At the r2SCAN+rVV10 level, a two-dimensional crystal of rhombohedral Bi2Te3 (R-3m) (1 layer) (remark: doubtful: it includes the strain energy of another functional's geometry) shows an E_form of -0.20 eV per atom.
According to DFT (LDA), monoclinic Pb2Ge2Se2STe3 (Cm) has an E_form of -0.16 eV per atom.